DFT results

Formula	Symmetry	Case	Functional	Remark	Result
Li2SiTeSe2	Cmc21	-	PBE0-1/3	-	calculated energy gap 4.04 eV
In2Sb2S3Te3	R3m	P substituting for S (site 3 of 3), 1 in 12	r2SCAN+D3(BJ)	-	unit-cell parameter a 4.042 angstrom; c lattice constant 57.53 angstrom; ⟨d⟩ from the doped site to its 3 NNs 2.566 angstrom; relative change in volume per atom -0.267 %
YSc2Pd4In	R-3m	-	GGA-PBEsol	-	unit-cell parameter a 4.678 angstrom; c lattice constant 22.92 angstrom
VMoF6	R-3	neutral antisite Mo on the vanadium sublattice (Mo_V), 32-atom cell	HSE	doubtful: two programs disagree under PBEsol	calculated largest energy gap near the Fermi level 1.997 eV; M_tot per cell 21 Bohr magnetons
HfNiAl	P-62m	neutral Ni-site vacancy (V_Ni) (9-fold site), 27-atom cell	r²SCAN	-	average DOS within approximately ±0.4 eV of the Fermi level 0.482 states/eV per atom
V5Al	Cmmm	-	r²SCAN	-	average DOS within approximately ±0.4 eV of the Fermi level 0.991 states/eV per atom; shear modulus (VRH average) 69.63 GPa; Young's modulus E in the Hill approximation 184.8 GPa; VRH Poisson's ratio 0.327; longitudinal wave speed c_L in a polycrystal 6.865 km/s; isotropic aggregate V_S 3.482 km/s
Al4InGaSe6	Cm	-	HSE06+D3	-	theoretical density 4.074 g/cm³; mean nearest-neighbour (NN) spacing 2.443 angstrom; unit-cell parameter a 19.67 angstrom; length of lattice vector b 3.782 angstrom; c lattice constant 8.679 angstrom; ∠(a, c) of the conventional cell 104.7 deg
(100) FeNi5Ga2 surface	I4/mmm	5.5 Å film	GGA-PBEsol	-	magnetic moment per atom 0.56 μB per atom
(110) La3InGe surface	Fmmm	8.7 Å film	GGA-PBEsol	-	E_vac − E_F 3.12 eV
NbGeAs	P4/nmm	-	r²SCAN	-	average DOS within approximately ±0.2 eV of the Fermi level 0.284 states/eV per atom
TaFe2Sn	Fm-3m	Sb substituting for Sn, 1 in 8	r2SCAN+rVV10	not the ground state	substitution energy 0.10 eV
Sc2ZrGa2	P4/mbm	-	LDA	-	average DOS within approximately ±0.2 eV of the Fermi level 1.254 states/eV per atom
HgZn2S3	-	thin film exposing the (11-20) face, about 8 Å thick (on the ordered crystal's own axes), with Te for the outermost S	TASK	-	conduction band minimum below the vacuum level 3.14 eV
Mg3Ru2PtSn3	P-62m	-	HSE	-	calculated energy gap 0.00 eV
La5AgS8	I-4	-	HSE	-	calculated largest energy gap near the Fermi level 2.466 eV; calculated E_LUMO − E_HOMO 2.466 eV
MgLaRhGe2	I-4m2	Sr dopant on a La site (Sr_La), 1 in 5	MACE-MPA-0 (machine-learned potential)	-	substitution energy 1.00 eV